{"formula": "monoclinic O7Ta2Ti", "sg": "Cm", "xc": "hybrid DFT (HSE06)", "computed E_g [eV]": 3.98}
{"formula": "hexagonal Ni3ThZn2", "sg": "P6/mmm", "xc": "DFT (r2SCAN)", "computed E_g [eV]": 0.00}
{"formula": "tetragonal Ba2S4Zr", "sg": "I4/mmm", "xc": "hybrid DFT (HSE06)", "computed E_g [eV]": 1.36}
{"formula": "YAl3C3", "sg": "P63/mmc", "xc": "DFT (r2SCAN)", "computed E_g [eV]": 0.22}